DFT results

| compound | system | method | remark | quadrupole coupling C_Q of ⁶⁷Zn [MHz] |
|---|---|---|---|---|
| amorphous InGaZnO4 generated with a cooling rate of 3 K/ps | Zn atom (bonded to 4 O; 3.21 Å from the defect) at an O vacancy (charge 0; the missing O was bonded to 1 Ga and 2 Zn; nearest metals Zn at 1.5 Å, Ga at 1.7 Å, Zn at 1.9 Å, Zn at 3.2 Å and Zn at 3.5 Å) | LAK on r2SCAN geometries | such values missed their lab check; a learned potential made the glass | -29.5 |